| Crystal | System | Functional | Remark | Lowest unoccupied eigenvalue of the final-state slab (E$_{vac}$ = 0, any gas-phase product removed) [eV] |
|---|---|---|---|---|
| H/Si(100)-(2×1) with one H at each end of every dimer | reaction Si-H* + PO(OMe)3 → Si-PO(OMe)2* + MeOH (ligand exchange on a hydrogen-ended surface), A$_{cell}$ = 1.18 nm² | r²SCAN+rVV10 | its k-points omit Γ, so the gap may be too wide | -3.23 |
| β-Si3N4(0001) with 6.0 NH2 and 6.0 NH per nm² | reaction N-SiMe(NMe2)2* + NH3 → N-SiMe(NH2)(NMe2)* + HNMe2 (co-reactant's ligand exchange; following N-H* + SiMe(NMe2)3 → N-SiMe(NMe2)2* + HNMe2; the grafted Si is bonded to one NH of the surface), 1.50 nm² cell | HSE06-D3(BJ)//r²SCAN+rVV10 | - | -0.83 |